Calculated properties

Task: estimate the r2SCAN result for Co₂ScC (space group P6₂22) (uniaxially strained by +2.4% along [11̄00]).
Answer: volume 11.4 Å3/atom

Task: estimate the PBEsol result for Ga₄Fe₅Mn (space group P4/mmm) (+2.25% shear deformation between [100] and [001]).
Answer: calculated energy gap 0.00 eV

Task: estimate the r2SCAN result for MnLa₂CdO₆ (space group R3) (R3-type order, 71% pairs of dissimilar atoms).
Answer: volume 13.6 Å3/atom

Task: estimate the rev-vdW-DF2 result for Ga₅In₃Se₅S₃ (space group P3m1) (at p = 2 GPa).
Answer: volume 24.0 Å3/atom

Task: estimate the HLE17 result for InBi₂S₄I (space group C2/m).
Answer: calculated energy gap 1.92 eV

Q: What does PET-OMAD-S (machine-learned potential) give for Ga₄In₃BAs₈ (space group P3m1)?
A: The formation energy is -0.10 eV atom⁻¹.

Task: estimate the PBEsol result for WYF₆ (space group Fm3̄m).
Answer: density of electronic states g(E) within roughly 0.2 eV on either side of the Fermi level 1.599 states/eV per atom, polycrystalline shear modulus in the Voigt-Reuss-Hill approximation 24.48 GPa, Young's modulus (Voigt–Reuss–Hill average) 67.61 GPa, c11 249.2 GPa, c12 17.00 GPa and c44 1.12 GPa

Task: estimate the PET-OMat-S (machine-learned potential) result for CoHf₄P (space group P4/mcc).
Answer: volume 18.0 Å3/atom

Q: What does PBEsol give for Au₂SiSTe₂ (space group Fmm2) (lattice fixed to that of In₂SiSTe₂)?
A: The calculated energy gap is 0.00 eV.

Q: What does HSE06 give for Bi₄SnS₇ (space group Cm) (uniaxially strained by -4.5% along [100])?
A: The calculated energy gap is 0.84 eV.

Q: What does HSE06 give for FePd2Rh (space group I-4m2)?
A: The calculated energy gap is 0.00 eV.

Task: estimate the r2SCAN result for Ni₁₂Hf₂Si₇ (space group P3̄).
Answer: volume 12.1 Å3/atom

Q: What does r2SCAN give for Ag₃PSe₄ (space group Pmn2₁) (-3% (001) biaxial strain)?
A: The maximum first-shell bond length around selenium is 2.225 angstrom and the (001) out-of-plane strain is 3.310 %.

Q: What does HSE06 give for Sn2Ge2SeTe3 (space group Pm) (-1.6% uniaxial strain along [010])?
A: The calculated minimum vertical band gap is 0.987 eV.

Q: What does PET-MAD-S 1.6 (machine-learned potential) give for Zn₃Hg₄MgS₈ (space group P3m1) (remark: without LO-TO splitting)?
A: The highest optical phonon frequency at Γ is 379 1/cm.

Task: estimate the r2SCAN result for NiPt₄CrP (space group P4/mmm).
Answer: volume 14.4 Å3/atom